zinc-blende silicon carbide, titanium replacing carbon (Ti_C), charge +2, Ti relaxed off the site, like an interstitial beside a vacancy, no free-carrier scattering, 1e20 defects/cm³ / r2SCAN + T-matrix and Boltzmann transport (remark: this method missed its lab check on dopants that give free carriers) / average defect scattering rate of 2 THz phonons from mass contrast alone: 0.12 ns⁻¹ / average defect scattering rate of 3 THz phonons from mass contrast alone: 0.69 ns⁻¹ / average defect scattering rate of 4 THz phonons from mass contrast alone: 2.8 ns⁻¹ / average defect scattering rate of 6 THz phonons from mass contrast alone: 31 ns⁻¹ / average defect scattering rate of 8 THz phonons from mass contrast alone: 100 ns⁻¹ / average defect scattering rate of 12 THz phonons from mass contrast alone: 38 ns⁻¹